Calculated properties

NaHgReO4 [Cmcm]; r²SCAN+rVV10; calculated spin-orbit-corrected direct band-gap energy 3.06 eV
La4Sr3Te8 [C2/m]; HSE06; calculated band gap with SOC 0.00 eV
Ni12TaHf3 [P4/mmm]; r2SCAN; free-carrier plasma energy without interband screening 2.11 eV; lowest unscreened intraband plasma energy over electric-field directions 1.60 eV; lowest-energy plasmon 16.02 eV; solar absorptance of an opaque sample 42 %; luminous transmittance T_lum for a 10 nm thin film 10 %; energy width ΔE of the hyperbolic window 0.00 eV
Sn2Au9Sr [R-3m]; r2SCAN; N(E_F) with SOC 0.31 per eV per atom